Computed values

C5H13Cl3N2Mn (P21) by optB88-vdW => largest spin moment on one atom 4.447 μB
pyrochlore Lu2V2O7 (Fd-3m), AFM, alternating (001) planes by vdW-DF (remark: doubtful: it includes the strain energy of another functional's geometry) => energy relative to the ferromagnetic start 33.77 meV per V atom
BaCaAl2O5 (Cm) by sX-LDA => calculated smallest direct gap 4.158 eV, median energy of the optical transitions 10.85 eV
SnPt3S8 (C2/m), +1.2% biaxial strain in the (100) plane by hybrid DFT (HSE06) => calculated smallest direct gap 1.735 eV
SrRh2SiGe (P4/nmm) by vdW-DF-cx (remark: doubtful) => density of states within about 0.2 eV of the Fermi level 0.554 states/eV per atom
Ti2Co3Ni2Al3 (P4mm) by PET-OMat-S (machine-learned potential) => formation energy -0.53 eV per atom
CoPtPdCu (F-43m) by DFT (r2SCAN) => formation energy -0.02 eV per atom
MgTiCl6 (P3) by GW (G₀W₀@r²SCAN) => calculated band gap 4.12 eV
Mn2IrCo2CuAl2 (I222) by DFT (r2SCAN) => density of states within about 0.4 eV of the Fermi level 0.371 states/eV per atom, spin polarisation near the Fermi level 13.92 %, largest spin moment on one atom 3.424 μB
GaVO4 (C2/m) by DFT (r2SCAN) => hole mass (harmonic mean over directions) 2.140 m_e
Ga2Si4O11 (P-1) by r²SCAN+D3(BJ) => mean electron effective mass 0.50 electron masses
MgCd3Te4 (P-4m2) by TASK => hole mass (harmonic mean over directions) 0.339 m_e